{"formula": "Mg4VO5", "sg": "I4/m", "xc": "PBEsol", "remark": "not the ground state; doubtful", "mh* (harmonic average over directions) [m₀]": 2.513}
{"formula": "Zn2Sb2O7", "sg": "C2/m", "xc": "r²SCAN+D3(BJ)-ATM", "mh* (harmonic average over directions) [m₀]": 2.655, "maximum zone-centre vibrational frequency of the computational cell [cm^-1]": 940.0}
{"formula": "Mg2LuNbO6", "sg": "R3", "xc": "PBEsol", "remark": "doubtful", "mh* (harmonic average over directions) [m₀]": 1.911}
{"formula": "AgCuSO₄", "sg": "I4̄", "xc": "TASK", "remark": "doubtful", "mh* (harmonic average over directions) [m₀]": 2.974}
{"formula": "GaInK₂H₄", "sg": "Amm2", "xc": "r2SCAN", "remark": "doubtful", "mh* (harmonic average over directions) [m₀]": 0.178}
{"formula": "Al₂In₃P₂Sb₃", "sg": "R3m", "xc": "TASK", "mh* (harmonic average over directions) [m₀]": 0.184}
{"formula": "GaB₃N₄", "sg": "P4̄3m", "xc": "HSE06", "mh* (harmonic average over directions) [m₀]": 0.619, "mixing energy relative to BN and GaN in the F4̄3m structure [meV per atom]": 357.0}
{"formula": "TaRb₂CsSe₄", "sg": "I4̄2m", "xc": "PBEsol", "mh* (harmonic average over directions) [m₀]": 1.196}
{"formula": "SnPb₄STe₄", "sg": "R3̄m", "xc": "PBEsol", "remark": "doubtful: the gap is so narrow that the bands may be inverted", "mh* (harmonic average over directions) [m₀]": 0.102}
{"formula": "LiNa₃Cs₂AsP", "sg": "Pm", "xc": "PBEsol", "remark": "doubtful", "mh* (harmonic average over directions) [m₀]": 1.004}
{"formula": "PtSnO₄", "sg": "P2/m", "xc": "LDA", "mh* (harmonic average over directions) [m₀]": 1.610}
{"formula": "AuNa₃Se₂", "sg": "R3̄c", "xc": "BLYP", "mh* (harmonic average over directions) [m₀]": 1.042}
{"formula": "Rb2GaF5", "sg": "P4/mmm", "xc": "PBEsol+D3(BJ)", "remark": "doubtful", "mh* (harmonic average over directions) [m₀]": 3.891}
{"formula": "Cu2AgAl3O6", "sg": "C2/m", "xc": "PBEsol", "remark": "doubtful: two programs disagree under PBEsol", "mh* (harmonic average over directions) [m₀]": 1.633}
{"formula": "PtCs₂F₂Br₂", "sg": "Pmm2", "xc": "PBEsol", "remark": "doubtful", "mh* (harmonic average over directions) [m₀]": 5.380}
{"formula": "AgYNa₂I₅Br", "sg": "P1", "xc": "r2SCAN", "remark": "doubtful", "mh* (harmonic average over directions) [m₀]": 0.872}
{"formula": "BiSnF₅", "sg": "C2/c", "xc": "WC", "mh* (harmonic average over directions) [m₀]": 0.652}
{"formula": "GaCsSbH", "sg": "P3m1", "xc": "r2SCAN", "remark": "doubtful", "mh* (harmonic average over directions) [m₀]": 0.131}
{"formula": "Sn2HfSiO8", "sg": "C2/m", "xc": "r2SCAN", "mh* (harmonic average over directions) [m₀]": 1.691, "shear modulus (VRH average) [GPa]": 117.3, "Young's modulus (Voigt–Reuss–Hill average) [GPa]": 300.6, "VRH Poisson's ratio": 0.282, "polycrystalline P-wave velocity [km/s]": 7.322}
{"formula": "Al₅In₂P₃As₄", "sg": "R3m", "xc": "r²SCAN+D3(BJ)", "mh* (harmonic average over directions) [m₀]": 0.289}
{"formula": "ZnCs₄As₂", "sg": "R3̄m", "xc": "LDA", "mh* (harmonic average over directions) [m₀]": 0.908, "shear modulus (VRH average) [GPa]": 6.43, "Young's modulus (Voigt–Reuss–Hill average) [GPa]": 17.11, "C11 [GPa]": 26.63, "C12 [GPa]": 12.90, "C13 [GPa]": 9.24}
{"formula": "Zn₃Mg₂Se₄Te", "sg": "R3m", "xc": "MVS", "mh* (harmonic average over directions) [m₀]": 0.519}
{"formula": "Mg₈SeSTe₆", "sg": "Pm", "xc": "r2SCAN", "remark": "doubtful", "mh* (harmonic average over directions) [m₀]": 0.611}
{"formula": "ZnCd₃S₂Te₂", "sg": "R3m", "xc": "r2SCAN", "mh* (harmonic average over directions) [m₀]": 0.293}